Calculated properties

clean Mo(110) compared with amorphous SiO2 with an OH density of 4.1 nm⁻², initial uptake of Mo(CO)6 after the inhibitor acetylacetone (enol) (100 Pa; a layer with a one-molecule gap in each cell wherever it stays), P_prec = 10 Pa; transition-state theory on optB88-vdW//r²SCAN+rVV10 (no better than guessing on published processes) (remark: r2SCAN+rVV10 missed its lab check on sticking probabilities; first steps on ideal surfaces, not a film's selectivity; one patch of a glass that a learned potential made; the slab has a lower form; this approach missed its lab check on selectivity; uptake on Mo(110) is rough); base-10 logarithm of the uptake rate on Mo(110) relative to SiO2 at 150 °C 7.1; base-10 logarithm of the uptake rate on Mo(110) relative to SiO2 at 250 °C 6.1; base-10 logarithm of the uptake rate on Mo(110) relative to SiO2 at 350 °C 4.8